Calculations on an O atom (bonded to 1 In, 1 Ga and 2 Zn; 2.81 Å from the defect) at an O vacancy with one H 3.7 Å away (charge +1; as H on metal; the missing O was bonded to 3 In and 2 Zn; the metals nearest to the vacant site are Zn at 2.2 Å, In at 2.2 Å, In at 2.3 Å, In at 2.5 Å and Zn at 2.5 Å) in amorphous In-Ga-Zn-O (In:Ga:Zn = 2:1:3) with r²SCAN (remark: not checked against measurements; a learned potential made the glass; without the cell's charged background, about 0.2 eV higher per unit of positive charge; with the core hole its sign may differ) yield an initial-state O 1s binding-energy shift (relative to its element's mean in the defect-free film) of 0.51 eV and an initial-state O 1s binding-energy shift (relative to the same atom without the defect) of 0.06 eV. With GGA-PBEsol, we obtain for the band of the symmetric C-H stretch of CH3 bonded to O (one mode per cell) at the reacting site after the step O-H* + Hf(MeCp)2Me(OMe) → O-Hf(MeCp)Me(OMe)* + MeCpH on alpha-cristobalite SiO2 (101) surface carrying 4.9 × 10¹⁴ single silanols/cm² (computational cell 1.6 nm² in area) (remark: not checked against measurements; the product may have lower forms) an infrared intensity (per cell, field normal to the surface) of 43 km/mol. With LDA, we obtain for the antipolar Pbca phase of ZrO2 with La and Ta substituted on 6.25% and 6.25% of the cation sites, respectively (coherent with the (001) plane of the polar phase at 0% biaxial strain, in its own most stable orientation, one SQS supercell (Zr28La2Ta2O64)) (remark: not checked against measurements) a shortest edge of the pseudocubic cell of 5.023 Å, a middle edge of the pseudocubic cell of 5.052 Å and a longest edge of the pseudocubic cell of 5.230 Å. With transition-state theory on PBEsol with r2SCAN+rVV10's prefactor, we obtain for an isolated Ti adatom on Ir(100) (remark: the same calculation in r2SCAN+rVV10 missed its lab check on barriers; the prefactor is assumed, and may be tenfold off) a rate per path of exchange with a surface atom (25 °C) of 2.3e-17 s⁻¹, a rate per path of exchange with a surface atom (100 °C) of 1.7e-11 s⁻¹, a rate per path of exchange with a surface atom (250 °C) of 7.9e-05 s⁻¹ and a rate per path of exchange with a surface atom (400 °C) of 0.40 s⁻¹.